Simulation summary

r2SCAN+rVV10 run on BaLa3Ac2Sb2Te4 (P4/mmm, #123) finished: mass per unit volume = 6.65 g/cm³, decomposition energy (negative if stable) = 38 meV atom⁻¹, E_coh = 4.94 eV per atom, electronic density of states at the Fermi level N(E_F) = 0.42 per eV per atom
r2SCAN+rVV10 run on TiVO4 (Pmm2, #25) finished: mass per unit volume = 4.12 g/cm³, decomposition energy (negative if stable) = 89 meV atom⁻¹, E_coh = 6.48 eV per atom, electronic density of states at the Fermi level N(E_F) = 0.21 per eV per atom
r2SCAN run on Ni5GeTe2 (I4/mmm, #139) finished: mass per unit volume = 7.80 g/cm³, decomposition energy (negative if stable) = 144 meV atom⁻¹, E_coh = 4.05 eV per atom, electronic density of states at the Fermi level N(E_F) = 0.56 per eV per atom
r2SCAN run on Sm4IrTl (F-43m) finished: mass per unit volume = 9.85 g/cm³, decomposition energy (negative if stable) = 11 meV atom⁻¹, electronic density of states at the Fermi level N(E_F) = 0.69 per eV per atom
r2SCAN+rVV10 run on AgIn31P31I (R3m, #160) finished: mass per unit volume = 4.79 g/cm³, decomposition energy (negative if stable) = 23 meV atom⁻¹, E_coh = 3.40 eV per atom
r2SCAN+rVV10 run on HgCd35Te24Se12 (P-4m2, #115) finished: mass per unit volume = 5.83 g/cm³, E_coh = 2.48 eV per atom
r2SCAN run on Pt3Ga4Ge3 (Im-3m, #229) finished: mass per unit volume = 10.31 g/cm³, E_coh = 4.31 eV per atom, electronic density of states at the Fermi level N(E_F) = 0.37 per eV per atom
r2SCAN run on ZrMnGe (Pnma, #62) finished: mass per unit volume = 7.10 g/cm³, decomposition energy (negative if stable) = 6 meV atom⁻¹, E_coh = 4.97 eV per atom, electronic density of states at the Fermi level N(E_F) = 0.26 per eV per atom
r2SCAN run on ordered Hf0.75Ti0.25O2 (P-1, #2) finished: mass per unit volume = 8.84 g/cm³, decomposition energy (negative if stable) = 27 meV atom⁻¹, E_coh = 7.53 eV per atom
r2SCAN+rVV10 run on LiBiTeSe (R3m, #160) finished: mass per unit volume = 6.60 g/cm³, decomposition energy (negative if stable) = 36 meV atom⁻¹, E_coh = 3.05 eV per atom
r2SCAN run on Y2NiN (Cmcm, #63) finished: mass per unit volume = 6.05 g/cm³, decomposition energy (negative if stable) = 77 meV atom⁻¹, E_coh = 5.51 eV per atom, electronic density of states at the Fermi level N(E_F) = 0.46 per eV per atom
r2SCAN run on Th2Rh2Pt4Ga (C2/m, #12) finished: mass per unit volume = 15.17 g/cm³, E_coh = 6.40 eV per atom, electronic density of states at the Fermi level N(E_F) = 0.44 per eV per atom